## AgRhS2 (space group P3m1)
GGA-PBEsol results
mean atomic volume: 18 Å3/atom

## CaScZn<sub>4</sub> (space group Pmmm, no. 47)
r2SCAN meta-GGA results
softest optical mode frequency at q = 0 (negative if unstable): 92.31 cm-1

## La<sub>2</sub>SnN (space group R-3m, no. 166)
BEEF-vdW results
mean atomic volume: 26 Å3/atom

## HgZnSi<sub>2</sub>P<sub>4</sub> (space group I-4, no. 82)
PET-MAD-S 1.6+D3(BJ) (machine-learned potential) results
remark: without LO-TO splitting
ω<sub>max</sub>(Γ): 488 cm-1

## TiFe2Co2Au (space group Imm2)
r2SCAN meta-GGA results
remark: doubtful
formation energy: -0.2 eV/atom

## Li2AlIrO4 (space group P2/m), +2% biaxial strain in the (100) plane
r2SCAN meta-GGA results
softest optical mode frequency at q = 0 (negative if unstable): 109.5 cm-1
ε<sub>∞</sub> (isotropic average): 4.204
static refractive index n(0) averaged over directions: 2.050

## AuCu<sub>2</sub>Zn (space group P4/mmm, no. 123)
PET-OMAD-S (machine-learned potential) results
bulk modulus K: 141 GPa

## BaMgGa<sub>2</sub>Al (space group I-4m2, no. 119)
r2SCAN meta-GGA results
DOS near E<sub>F</sub> (about ±0.2 eV): 0.332 states/eV per atom

## CuNiBi<sub>2</sub>In<sub>8</sub> (space group I4/mmm, no. 139)
optPBE-vdW results
formation energy: 0.0 eV/atom

## KSO<sub>4</sub> (space group P-1, no. 2)
rSCAN results
remark: doubtful: it includes the strain energy of another functional's geometry
formation energy: -1.6 eV/atom
expt.: formation enthalpy -1.657 eV/atom (triclinic)

## Au<sub>4</sub>Zn (space group I4/mmm, no. 139)
GGA-PBEsol results
remark: without LO-TO splitting
ω<sub>max</sub>(Γ): 180 cm-1

## zirconium monogermanide (ZrGe) (space group Cmcm, no. 63)
r2SCAN meta-GGA results
bulk modulus K: 131 GPa

## CuCd2GaTe4 (space group I-42m)
optB88-vdW results
calculated E<sub>g</sub>^dir: 0.169 eV

## RbOsF<sub>6</sub> (space group R-3, no. 148), cell parameters taken from KOsF<sub>6</sub>
MS0 results
largest on-site spin moment: 2.258 μ_B

## AgZn<sub>5</sub> (space group P-62m, no. 189)
GGA-PBEsol results
DOS near E<sub>F</sub> (about ±0.4 eV): 0.184 states/eV per atom

## B3 beryllium telluride
PBEsol+D3(BJ)+SOC results
calculated E<sub>g</sub>^dir: 3.229 eV
expt.: smallest direct gap 4.1 eV (zinc blende, 300 K, optical reflection)